1. Ga5PAsSb3 (space group R3m), +1% uniaxial strain along [11-20]: r2SCAN softest optical mode frequency at q = 0 (negative if unstable) 37.33 cm^-1
2. HfCo<sub>2</sub>B<sub>2</sub> (space group I4/mmm, #139): PBEsol formation energy from the elements -0.75 eV/atom
3. MgPt<sub>3</sub>Ag<sub>2</sub> (space group P-3m1, #164): HSE06 bulk modulus K 150 GPa
4. K<sub>2</sub>RbYI<sub>6</sub> (space group R3, #146): HSE06 calculated band-gap energy 4.69 eV
5. RbNaS (space group P4/nmm, #129), uniaxial strain ∥ [001]: -1%: PBEsol+D3(BJ) calculated direct band gap 2.721 eV
6. ordered Cs<sub>0.5</sub>Li<sub>0.5</sub>CuBr<sub>2</sub> (space group I222, #23), uniaxial strain ∥ [100]: +0.5%: HSE06 calculated direct band gap 4.288 eV
7. ordered ZrAsTe<sub>0.5</sub>Se<sub>0.5</sub> (space group Imm2, #44): HSE06 volume 21.4 A^3/atom
8. HfO2 (space group Pca21), +1% biaxial strain in the (100) plane: DD-RSH-CAM calculated band-gap energy 7.07 eV; vs expt.: unstrained HfO2 (monoclinic, P21/c): band gap = 5.7 eV